LDA gives RhAu2Zn3 (space group P4/mmm) a calculated band gap of 0.0 eV.